{"formula": "α-cristobalite SiO2(101) with 4.9 single silanols per nm²", "case": "reaction O-SiMe2(NMe2)* + N2O → O-SiMe(NMe2)(OMe)* + N2 (oxidant's insertion; following O-H* + SiMe2(NMe2)2 → O-SiMe2(NMe2)* + HNMe2; the grafted Si is bonded to one O of the surface), 1.63 nm² cell", "xc": "r2SCAN+rVV10", "Bader charge of the reacting Si atom at the transition state [e]": 3.12, "Bader charge of the reacting C atom at the transition state [e]": -0.53, "Bader charge of the reacting N atom at the transition state [e]": 0.09, "Bader charge of the reacting O atom at the transition state [e]": -0.62}